Crystal & System & Theory & Remark & Initial-state O 1s binding-energy shift (relative to its element's mean in the defect-free film) [eV] & Initial-state O 1s binding-energy shift (relative to the same atom without the defect) [eV] \\
\hline
amorphous InGaZnO4 of low density (5.24 g/cm³) & O atom (bonded to 2 In and 1 Ga; 3.62 Å from the defect) at interstitial H (charge -1; as a hydroxyl; nearest metals Ga at 2.5 Å, In at 2.6 Å, Zn at 2.8 Å, In at 3.0 Å and In at 3.1 Å) & DFT (r2SCAN) & not checked against measurements; a learned potential made the glass; metals trap two of the electrons, and in HSE06 such forms are almost never as stable as charge +1; without the cell's charged background, about 0.2 eV higher per unit of positive charge; with the core hole its sign may differ & -0.39 & 0.23 \\